Simulation summary

The (10-1) surface of CaSb10O10S6 (C2/c) (ending in Sb over S) was studied in r²SCAN, where its calculated surface bandgap Eg equals 2.03 eV.
monoclinic Co1 Ge1 S1(1 0 0) surface (P2_1/c) (outermost layer Ge, subsurface Co) was studied in r²SCAN, where its calculated surface bandgap Eg equals 0.22 eV.